Calculated properties

## Re + Pt system (two neutral atoms in free space), state: lowest found, energy reference: free atoms
scalar-relativistic ωB97M-V results
remark: not checked against measurements; lacks spin-orbit coupling, which matters here
E_int at R = 1.1 Å: 186.1 eV
E_int at R = 1.2 Å: 114.0 eV
E_int at R = 1.3 Å: 69.69 eV
E_int at R = 1.4 Å: 42.04 eV
E_int at R = 1.5 Å: 24.90 eV
E_int at R = 1.6 Å: 14.32 eV

## the reaction CoH(PF3)* → CoH* + PF3* on Co/Si-terminated CoSi(100)
r²SCAN+rVV10//rev-vdW-DF2 results
remark: this method puts whole depositions too far uphill; the energy of spin polarization is rev-vdW-DF2's; the slab's lower magnetic state isn't used
ΔE_rxn (species adsorbed separately): 0.05 eV